compound & space group & theory & remark & energy of mixing from HgSnS and HgPbS in the P3m1 structure [meV/atom] \\
\hline
monoclinic mercury tin lead sulfide Hg2SnPbS2 & Pm, no. 6 & DFT-PBEsol & - & -6.343 \\
trigonal mercury tin lead sulfide Hg4Sn3PbS4 & P3m1, no. 156 & rev-vdW-DF2 & doubtful: the cell and its end members may not have kept one structure & -2.624 \\